1. monoclinic hafnium(IV) oxide (P21/c), nearest-neighbor W_{Hf}–C_{O} pair, charge -2, spin 1, on the O site with 4 Hf at a mean 2.20 Å, about C1 symmetry, nucleus: Hf with 7 O at 2.03 to 2.27 Å, 3.92 Å from the atom with the most spin: DD-PBE0 on HSE06 geometries net spin on the atom (in its Voronoi cell) 0.009 electrons
2. diamond cubic Si (Fd-3m), S on Si's site next to Se on Si's site, charge +1, spin 1/2, about C3v symmetry, nucleus: Si with 4 Si at 2.35 to 2.36 Å, 4.62 Å from the atom with the most spin, mean of 3 alike: DD-PBE0 on HSE06 geometries (remark: probably depends on the cell's size; sensitive to the k-mesh) net spin on the atom (in its Voronoi cell) 0.005 electrons
3. 4H-SiC (P63mc), Ga on Si's site next to Ga on Si's site, 4H polytype, charge -1, spin 1/2, on the hexagonal site of Si and the hexagonal site of Si, about Cs symmetry, nucleus: Si with 4 C at 1.82 to 1.90 Å, 1.82 Å from the atom with the most spin: DD-PBE0 on HSE06 geometries net spin on the atom (in its Voronoi cell) 0.003 electrons
4. hafnium zirconate (Pc), nearest-neighbor V_{O}–W_{Hf} pair, polar orthorhombic phase, Hf and Zr in alternate (001) planes, charge 0, spin 1, on the O site with 2 Hf and 2 Zr at a mean 2.19 Å, about C1 symmetry, nucleus: Hf with 7 O at 2.05 to 2.25 Å, 3.49 Å from the atom with the most spin: hybrid DFT (HSE06) net spin on the atom (in its Voronoi cell) 0.004 electrons, net d spin on the atom (in its PAW sphere) 0.003 electrons